DFT results

Mg2GeSeBrCl3 [P-3m1, no. 164] by r²SCAN → volume 25.9 A^3/atom
Hf2GaGe [Pmma, no. 51] by r²SCAN → magnetic moment per atom 0.00 μB/atom
Ba5Bi2Te2 [R3, no. 146] by r2SCAN+rVV10 → ρ_calc 5.86 g/cm^3, signed distance to the hull of all other phases (positive above) 56 meV/atom, cohesive energy of the solid 3.93 eV/atom
CrZr15O6N18 [R3], (10-11) surface, no spin by r²SCAN → surface energy σ 1.49 J m⁻²
Re3Al2B [P4132, no. 213], (310) surface plane by r²SCAN → surface energy σ 2.05 J m⁻²
NaLa5Si12O2N20 [P4, no. 75] by HSE → ΔHf -1.45 eV/atom
MnPtCd [Imm2] by r²SCAN → ΔHf -0.41 eV/atom
Hf2Zr4SiBr12 [P-1, no. 2], (010) surface plane by r²SCAN → ΔE_ads of undissociated H2 at the r²SCAN level -0.21 eV
SrAl12O19 [P63/mmc] by an optimally tuned hybrid (PBE-based, with a spin-orbit correction) → min. direct gap minus Eg (optimally tuned hybrid DFT) 0.00 eV
CuV2O5 [Pnma, no. 62] by r²SCAN → ΔHf -2.18 eV/atom
U4Zr5C9 [C2/m, no. 12], (10-2) surface plane by r²SCAN → surface energy σ 1.89 J m⁻²
tetraindium triselenide (In4Se3) [Pnnm, no. 58] by r2SCAN+rVV10 → incompressibility 34 GPa
Li2Mg5In2O9 [Cm, no. 8], hydrogen in an interstitial position by the study of a defect in DD-RSH-CAM (with r2SCAN+rVV10's lattice and size correction) → defect acceptor level above the VBM (DD-RSH-CAM) 5.77 eV, DD-RSH-CAM energy separation between the deepest defect level and the nearer of the VBM and CBM 0.56 eV, DD-RSH-CAM donor level of Hi below the conduction band minimum 0.56 eV, H⁺ interstitial formation energy for EF at the top of the valence band (DD-RSH-CAM, chemical potential set by H2 gas) -2.83 eV
LT-zirconium(IV) molybdate by HSE06 with spin-orbit coupling where it matters, at 300 K → n-type DOS effective mass md* at the HSE06 level 0.99 mₑ
Mg2CdSe3 [P-3m1, no. 164] by HSE → computed smallest direct gap 2.49 eV
Cu2Mo4O13 [P2/c, no. 13] by r²SCAN → ρ_calc 4.33 g/cm^3, signed distance to the hull of all other phases (positive above) 30 meV/atom, cohesive energy of the solid 5.34 eV/atom
ordered Zr2Si2AsSe0.5S0.5 [P4mm, no. 99] by r²SCAN → volume 18.0 A^3/atom
CaLuYO4 [Pnma, no. 62] by PBEsol, at the ground state's structure → predicted Ce³⁺ 5d level position below the host CBM 0.18 eV
HgNb6S14 [P1, no. 1] by r2SCAN+rVV10 (remark: the magnetic order is undecided) → magnetic moment per atom 0.00 μB/atom
Ni3IrAs3Se5 [P1, no. 1], (100) surface plane, slab: large by BEEF-vdW, on RPBE's structures → energy of adsorption Ead of hydrogen at the BEEF-vdW level 0.06 eV
BaSrPt [R-3m, no. 166] by rev-vdW-DF2 (remark: with most of the surface rearranged) → mean surface energy of the equilibrium morphology 0.40 J m⁻², fractional area of the dominant set of symmetry-equivalent faces on the Wulff polyhedron 35 %, elongation ratio of the Wulff shape 1
cubic trihafnium tetranitride [I-43d, no. 220], (321) surface plane by r²SCAN → surface energy σ 2.10 J m⁻²
Zn13VO14 [P3, no. 143] by r²SCAN → ρ_calc 5.57 g/cm^3, signed distance to the hull of all other phases (positive above) 48 meV/atom, cohesive energy of the solid 3.93 eV/atom, electronic density of states at the Fermi level N(EF) 0.04 per eV per atom
Li9Ir8Al19 [P-31m, no. 162], (11-21) surface plane by r²SCAN → surface energy σ 1.32 J m⁻²
Al16Hf7PO39N [P1] by r2SCAN0 → computed energy band gap 6.77 eV
MgSc2O4 [Fd-3m], interstitial He by GGA-PBEsol → Eb of one added He atom -0.93 eV, V(host + one He atom) − V(host) 2.7 Å³, He-induced change in net cell magnetic moment (one atom added) 0.00 Bohr magnetons
Zn24Se6S17 [Pm] by r²SCAN → modulus of elasticity in shear 33 GPa, Young's modulus of elasticity 85 GPa
Ac3BiSc2S6 [Cmc21, no. 36] by r2SCAN+rVV10 → ΔHf -2.15 eV/atom
lithium tetrasilicate (Li2Si4O9) [Ccc2, no. 37] by r2SCAN+rVV10 → volume 12.1 A^3/atom
La5Ir2O12 [C2/m] by r²SCAN → max. atomic moment 0.60 Bohr magnetons, saturation magnetization 0.00 T, lowest energy among non-FM spin configurations, referenced to FM -31 meV per magnetic atom
A15 Mo3Sn by r²SCAN → computed energy band gap 0.00 eV
Sc10C4O7 [P-1, no. 2] by r²SCAN → volume 12.2 A^3/atom